Calculated properties

1. BaAgAuF6 (barium silver gold fluoride) [#5]: r2SCAN meta-GGA valence-band separation E_v1 − E_v2 1.07 eV
2. C16H12N4O2S [#2]: r2SCAN+rVV10 valence-band separation E_v1 − E_v2 0.00 eV